Calculated properties

Compound, Symmetry, Method, Remark, Energy of formation [eV per atom]
BiVTi2, "P4/mmm, No. 123", MS-B86bl, -, -0.10
PtInHf4N2, "P-6m2, No. 187", DFT-PBEsol, -, -1.22
AlGaPSb, "P222_1, No. 17", DFT-HSE06, -, -0.37
LiNa2As, "P6_3/mmc, No. 194", DFT-r2SCAN, -, -0.66
Ge2Pb5C, "Pmm2, No. 25", DFT-HSE06, doubtful: it relaxed to a cell whose proportions differ from the given one's by over 8%, 0.47
CuRu2NbMo2, "P4mm, No. 99", PET-OMat-S (machine-learned potential), -, 0.09
Al3Ga4Ba4Si, "I-42m, No. 121", vdW-DF2, doubtful: it includes the strain energy of another functional's geometry, -0.36
GaNi2Ti2, "Cmmm, No. 65", SevenNet-l3i5 (machine-learned potential), doubtful: it relaxed to a cell whose proportions differ from the given one's by over 8%, -0.54
ordered Ge0.75Sn0.25, "P3m1, No. 156", DFT-r2SCAN, -, 0.10
Al2B2NAs3, "Cm, No. 8", MACE-MPA-0 (machine-learned potential), -, -0.12
MnFeLaSi2, "I-4m2, No. 119", DFT-PBEsol, -, -0.60
ScGaAu2O6, P2/m, MS2, doubtful: it includes the strain energy of another functional's geometry, -1.30